First-principles data

1. isolated TiO₂(101) slab of 4 cation layers cleaved from bulk anatase (I41/amd), 2×1 in-plane cell, uptake of 2 NH₃ per face per 39 Å²: PBEsol on r2SCAN+rVV10 geometries (remark: not checked against measurements; these methods wrongly put other TiO2 phases below rutile) formation energy from bulk rutile (P42/mnm) and free NH₃ molecules at 0 K -102.4 meV per cation, bulk transformation energy from rutile (P42/mnm) to the polymorph from which the slab was cut -63.4 meV per cation